DFT results

r2SCAN+rVV10 shifted to the HSE06 gap run on Cl7 Na3 Re1 (#8) finished: principal index of refraction at λ = 589 nm with vibration direction 26° from c = 1.75, index of refraction along b at a wavelength of 589 nm = 1.76, index of refraction at 31° to the a-axis for a wavelength of 589 nm = 1.77
r2SCAN shifted to the HSE06 gap run on mullite-type Bi₂Ga₂Al₂O₉ finished: n (E ∥ a, λ = 589 nm) = 2.06, index of refraction along b at a wavelength of 589 nm = 2.06, real part of the refractive index for E ∥ c at 589 nm = 2.02
r2SCAN+rVV10 shifted to the HSE06 gap run on Tm₂(C₂O₄)₃·6H₂O (#2) finished: refractive index at 589 nm in a direction 49° from the b axis = 1.53, index of refraction at 589 nm for light polarized perpendicular to the ab-plane = 1.67, index of refraction at 40° to the a-axis for a wavelength of 589 nm = 1.68
r2SCAN shifted to the HSE06 gap run on Cs2PbO3 (Cmcm) finished: n (E ∥ a, λ = 589 nm) = 1.99, index of refraction along b at a wavelength of 589 nm = 2.02, real part of the refractive index for E ∥ c at 589 nm = 2.03
r2SCAN shifted to the HSE06 gap run on CsSr2PuO5 (Immm) finished: n (E ∥ a, λ = 589 nm) = 1.90, index of refraction along b at a wavelength of 589 nm = 1.92, real part of the refractive index for E ∥ c at 589 nm = 2.01
r2SCAN+rVV10 shifted to the HSE06 gap run on Ba2ZnAs2 (Ibam) finished: n (E ∥ a, λ = 589 nm) = 3.63, index of refraction along b at a wavelength of 589 nm = 3.62, real part of the refractive index for E ∥ c at 589 nm = 3.94
r2SCAN shifted to the HSE06 gap run on C1 F2 Sm1 Tb1 (#156) finished: ordinary index n_o at 589 nm (E ⊥ c) = 3.35, real part of the refractive index for E ∥ c at 589 nm = 2.76
r2SCAN shifted to the HSE06 gap run on Cs1 F6 Ir1 Tl1 (#149) finished: ordinary index n_o at 589 nm (E ⊥ c) = 1.35, real part of the refractive index for E ∥ c at 589 nm = 1.56
r2SCAN+rVV10 shifted to the HSE06 gap run on Ag2 K1 S4 Sb1 (#121) finished: ordinary index n_o at 589 nm (E ⊥ c) = 2.81, real part of the refractive index for E ∥ c at 589 nm = 2.51
r2SCAN+rVV10 shifted to the HSE06 gap run on C₁₀H₁₄N₂O₆S₂ (#14) finished: principal index of refraction at λ = 589 nm with vibration direction 6° from c = 1.66, refractive index nearly perpendicular to (100) at a wavelength of 589 nm = 1.91, index of refraction along b at a wavelength of 589 nm = 1.96
r2SCAN+U shifted to the HSE06 gap run on Co1 Na2 O8 Ra1 V2 (#147) finished: ordinary index n_o at 589 nm (E ⊥ c) = 2.03, real part of the refractive index for E ∥ c at 589 nm = 2.06
r2SCAN+U+rVV10 shifted to the HSE06 gap run on RbSnVBr6 (P312) finished: ordinary index n_o at 589 nm (E ⊥ c) = 1.77, real part of the refractive index for E ∥ c at 589 nm = 1.98
r2SCAN+U shifted to the HSE06 gap run on F5 Fe1 Mg1 (#15) finished: principal index of refraction at λ = 589 nm with vibration direction 3° from c = 1.47, refractive index nearly perpendicular to (100) at a wavelength of 589 nm = 1.51, refractive index n for 589 nm light polarised nearly perpendicular to (010) = 1.51
r2SCAN shifted to the HSE06 gap run on K1 O8 Rb1 Re2 (#12) finished: principal index of refraction at λ = 589 nm with vibration direction 33° from c = 1.80, index of refraction along b at a wavelength of 589 nm = 1.81, index of refraction at 11° to the a-axis for a wavelength of 589 nm = 1.83
r2SCAN+rVV10 shifted to the HSE06 gap run on Br2 I2 Pa1 (#55) finished: n (E ∥ a, λ = 589 nm) = 2.00, index of refraction along b at a wavelength of 589 nm = 2.01, real part of the refractive index for E ∥ c at 589 nm = 3.81
r2SCAN shifted to the HSE06 gap run on K2 O4 Pb1 Sr1 (#10) finished: principal index of refraction at λ = 589 nm with vibration direction 37° from c = 1.96, index of refraction along b at a wavelength of 589 nm = 2.06, index of refraction at 19° to the a-axis for a wavelength of 589 nm = 2.10
r2SCAN shifted to the HSE06 gap run on Ag1 Nb3 O8 (#72) finished: n (E ∥ a, λ = 589 nm) = 2.53, index of refraction along b at a wavelength of 589 nm = 2.56, real part of the refractive index for E ∥ c at 589 nm = 2.43
r2SCAN+rVV10 shifted to the HSE06 gap run on Bi1 Cl1 Cu3 O8 Se2 (#59) finished: n (E ∥ a, λ = 589 nm) = 2.09, index of refraction along b at a wavelength of 589 nm = 2.08, real part of the refractive index for E ∥ c at 589 nm = 2.01
r2SCAN+rVV10 shifted to the HSE06 gap run on C₅H₁₆CdCl₂O₉P₂ (#2) finished: refractive index at 589 nm in a direction 41° from the b axis = 1.57, principal index of refraction at λ = 589 nm with vibration direction 30° from c = 1.60, index of refraction at 40° to the a-axis for a wavelength of 589 nm = 1.65
r2SCAN shifted to the HSE06 gap run on Cu5 O18 Te3 Zn4 (#15) finished: index of refraction at 17° to the a-axis for a wavelength of 589 nm = 2.10, principal index of refraction at λ = 589 nm with vibration direction 24° from c = 2.17, index of refraction along b at a wavelength of 589 nm = 2.18
r2SCAN+rVV10 shifted to the HSE06 gap run on C₈H₁₁ClN₄S (#2) finished: refractive index nearly perpendicular to (100) at a wavelength of 589 nm = 1.57, refractive index at 589 nm in a direction 19° from the b axis = 1.93, principal index of refraction at λ = 589 nm with vibration direction 39° from c = 2.15
r2SCAN+rVV10 shifted to the HSE06 gap run on Cs3 O3 Ru1 (#63) finished: n (E ∥ a, λ = 589 nm) = 2.09, index of refraction along b at a wavelength of 589 nm = 2.01, real part of the refractive index for E ∥ c at 589 nm = 2.01
r2SCAN+rVV10 shifted to the HSE06 gap run on I5 K2 P1 (#107) finished: ordinary index n_o at 589 nm (E ⊥ c) = 2.83, real part of the refractive index for E ∥ c at 589 nm = 2.15
r2SCAN+rVV10 shifted to the HSE06 gap run on Rb2 S1 Si1 Te2 (#2) finished: index of refraction at 7° to the a-axis for a wavelength of 589 nm = 2.01, principal index of refraction at λ = 589 nm with vibration direction 25° from c = 2.20, refractive index at 589 nm in a direction 35° from the b axis = 2.35
r2SCAN shifted to the HSE06 gap run on Ba1 Eu2 O10 Si3 (#11) finished: index of refraction along b at a wavelength of 589 nm = 1.72, refractive index nearly perpendicular to (100) at a wavelength of 589 nm = 1.72, principal index of refraction at λ = 589 nm with vibration direction 4° from c = 1.81
r2SCAN shifted to the HSE06 gap + spin-orbit coupling run on At1 N1 Zr1 (#59) finished: n (E ∥ a, λ = 589 nm) = 3.21, index of refraction along b at a wavelength of 589 nm = 2.60, real part of the refractive index for E ∥ c at 589 nm = 2.72
r2SCAN shifted to the HSE06 gap run on Br1 Cl1 Li2 (#156) finished: ordinary index n_o at 589 nm (E ⊥ c) = 1.64, real part of the refractive index for E ∥ c at 589 nm = 1.65
r2SCAN shifted to the HSE06 gap + spin-orbit coupling run on Al2 Bi1 Se4 (#126) finished: ordinary index n_o at 589 nm (E ⊥ c) = 3.45, real part of the refractive index for E ∥ c at 589 nm = 3.24
r2SCAN shifted to the HSE06 gap run on Fr1 Li1 O3 Pb1 (#11) finished: index of refraction at 21° to the a-axis for a wavelength of 589 nm = 2.01, index of refraction along b at a wavelength of 589 nm = 2.12, principal index of refraction at λ = 589 nm with vibration direction 45° from c = 2.13
r2SCAN+rVV10 shifted to the HSE06 gap run on Cs2 Mo1 Se4 (#62) finished: n (E ∥ a, λ = 589 nm) = 3.22, index of refraction along b at a wavelength of 589 nm = 3.41, real part of the refractive index for E ∥ c at 589 nm = 3.41
r2SCAN+rVV10 shifted to the HSE06 gap run on Cl1 I2 K7 O2 (#139) finished: ordinary index n_o at 589 nm (E ⊥ c) = 1.71, real part of the refractive index for E ∥ c at 589 nm = 1.72
r2SCAN+U shifted to the HSE06 gap run on Ge1 O4 U1 (#88) finished: ordinary index n_o at 589 nm (E ⊥ c) = 2.06, real part of the refractive index for E ∥ c at 589 nm = 2.11